First-principles data

Pd-Ag-Au-Bi compound PdAgAuBi in F-43m by r2SCAN -> ⟨V_Bader⟩(Pd) 18.5 Å³, ⟨V_Bader⟩(Ag) 17.1 Å³, ⟨V_Bader⟩(Au) 21.0 Å³, ⟨V_Bader⟩(Bi) 20.8 Å³
barium palladium oxide (BaPdO3) in R-3m by r2SCAN -> ⟨V_Bader⟩(Ba) 23.2 Å³, ⟨V_Bader⟩(Pd) 10.7 Å³, ⟨V_Bader⟩(O) 12.8 Å³
Cs2In2Br5 in Ima2 by r²SCAN+rVV10 -> ⟨V_Bader⟩(Cs) 41.4 Å³, ⟨V_Bader⟩(In) 28.2 Å³, ⟨V_Bader⟩(Br) 41.1 Å³
Cr3Ti4(PO4)6 in P-1 by r²SCAN+U -> ⟨V_Bader⟩(Cr) 11.6 Å³, ⟨V_Bader⟩(Ti) 8.4 Å³, ⟨V_Bader⟩(P) 2.8 Å³, ⟨V_Bader⟩(O) 14.2 Å³
chromium manganese gallium carbide (CrMnGaC) in P-3m1 by r2SCAN -> ⟨V_Bader⟩(Cr) 9.7 Å³, ⟨V_Bader⟩(Mn) 9.9 Å³, ⟨V_Bader⟩(Ga) 16.1 Å³, ⟨V_Bader⟩(C) 9.7 Å³
GeSi15 in P-1 by r2SCAN -> ⟨V_Bader⟩(Ge) 22.8 Å³, ⟨V_Bader⟩(Si) 20.1 Å³
barium lanthanum selenide (Ba2LaSe3) in P-3m1 by r²SCAN+rVV10 -> ⟨V_Bader⟩(Ba) 28.0 Å³, ⟨V_Bader⟩(La) 24.3 Å³, ⟨V_Bader⟩(Se) 38.8 Å³
Nb-Fe-Al compound Nb6FeAl2 in P-62m by r2SCAN -> ⟨V_Bader⟩(Nb) 17.4 Å³, ⟨V_Bader⟩(Fe) 16.0 Å³, ⟨V_Bader⟩(Al) 15.9 Å³
barium scandium telluride (BaSc2Te4) in Pnma by r²SCAN+rVV10 -> ⟨V_Bader⟩(Ba) 27.6 Å³, ⟨V_Bader⟩(Sc) 12.0 Å³, ⟨V_Bader⟩(Te) 42.8 Å³
Hg·NH3 in Aem2 by r²SCAN+rVV10 -> ⟨V_Bader⟩(Hg) 29.8 Å³, ⟨V_Bader⟩(N) 16.8 Å³, ⟨V_Bader⟩(H) 3.5 Å³
Ni-Ir-Zn compound Ni8Ir2Zn in C2/m by r2SCAN -> ⟨V_Bader⟩(Ni) 10.6 Å³, ⟨V_Bader⟩(Ir) 15.5 Å³, ⟨V_Bader⟩(Zn) 10.8 Å³
Ba-Ag-Al compound BaAg3Al5 in Cmcm by r2SCAN -> ⟨V_Bader⟩(Ba) 27.9 Å³, ⟨V_Bader⟩(Ag) 29.3 Å³, ⟨V_Bader⟩(Al) 14.4 Å³